Formula & System & Functional & Remark & Result \\
\hline
Si(110), with one H on each top Si atom & etch step (*Si)(*SiH)SiF2 + HF(g) + NH3(g) → (*Si)SiF3 + *SiH2 + NH3(g) (HF breaking the Si-Si chain bond, with NH3 as the proton's relay; once the site has reacted with 1 HF), 1.25 nm² cell & RPBE//r²SCAN+rVV10 & r2SCAN+rVV10 missed its lab check on barriers & activation barrier (from an intermediate) 0.97 eV; saddle-point energy relative to the separated-reactant asymptote 0.81 eV; reverse activation energy relative to the adsorbed products 0.93 eV; overall energy barrier (largest increase from any state to a subsequent one, including desorption) 1.33 eV \\
amorphous SiO$_2$ with 4.1 OH/nm² & reaction O-H* + BCl3 → O-BCl2* + HCl (first ligand exchange), slab model with a 1.45 nm² lateral cell & RPBE//r²SCAN+rVV10 & r2SCAN+rVV10 missed its lab check on barriers; one patch of a glass that a learned potential made & ΔE‡ (from the adsorbed state) 0.35 eV; ΔE$_{TS}$ with reactants at infinite separation as reference 0.40 eV; reverse barrier from an intermediate 0.54 eV; overall energy barrier including desorption (largest rise from any state to a later one) 0.40 eV \\